Calculated properties

[HISS] Ag₂GeS₂Te (space group Imm2), (010) surface, 17.8 Å film: calculated Eg = 1.46 eV